| compound | symmetry | system | theory | remark | surface energy γ [J/m^2] |
|---|---|---|---|---|---|
| marcasite-type ruthenium dinitride (001) surface | - | d_slab = 6.7 Å | DFT-HSE06 | - | 1.49 |
| yttrium orthoaluminate (001) surface | #62 | d_slab = 7.7 Å | DFT-PBEsol | - | 1.61 |
| Zr4ZnGaC2 | P-6m2 | (11-20) surface, 6.6 Å film | DFT-r2SCAN | - | 1.83 |
| Pt2Au | I4/mmm | (110) surface, 7.9 Å film | optB88-vdW | doubtful: it includes the strain energy of another functional's geometry | 1.76 |
| AuGa (110) surface | #62 | d_slab = 9.3 Å | DFT (LDA) | doubtful: it includes the strain energy of another functional's geometry | 1.15 |
| Hf2NbWC4 (010) surface | #12 | d_slab = 7.9 Å | DFT-r2SCAN | - | 3.26 |
| WC-type ZrSe (11-20) surface | - | d_slab = 15.9 Å | DFT-HSE06 | doubtful: it includes the strain energy of another functional's geometry | 1.59 |
| RuRhAl2 (110) surface | #225 | d_slab = 10.5 Å | MACE-MPA-0 (machine-learned potential) | - | 2.30 |
| Zr2Zn3 | Fdd2 | (100) surface, 6.9 Å film | DFT-PBEsol | - | 1.82 |
| Sc6AgTe2 (10-10) surface | #189 | d_slab = 6.7 Å | DFT-PBEsol | - | 1.08 |
| tetragonal yttrium niobate (101) surface | - | d_slab = 14.0 Å | vdW-DF2 | doubtful: it includes the strain energy of another functional's geometry | 1.15 |
| TaRh (101) surface | #123 | d_slab = 4.6 Å | PET-OMAD-S (machine-learned potential) | - | 2.22 |
| Y2S2Se (100) surface | #71 | d_slab = 12.0 Å | DFT-r2SCAN | - | 1.01 |
| Li3YAs2 (10-10) surface | #164 | d_slab = 10.9 Å | DFT-PBEsol | - | 1.26 |
| MgPtIn | F-43m | (110) surface, 13.4 Å film | r2SCAN+SOC | doubtful: it includes the strain energy of another functional's geometry | 1.02 |
| FeNi5 (110) surface | #123 | d_slab = 6.9 Å | DFT-HSE06 | doubtful: it includes the strain energy of another functional's geometry | 1.53 |